DFT results

When a neutral Se vacancy (5-fold site) in Ba3MgLa3Se8 (space group R-3m) (30-atom cell) is calculated with r2SCAN, the mean radial shift ⟨Δr⟩ of the defect's first neighbours (negative if inward) is 0.086 Å and the displacement d$_{max}$ of the most displaced host atom is 0.205 Å.
When CeCs$_{2}$I$_{3}$Br$_{3}$ (space group P1, No. 1) is calculated with SOGGA (remark: doubtful), the harmonic average of the effective mass of holes over crystal directions is 1.338 m0.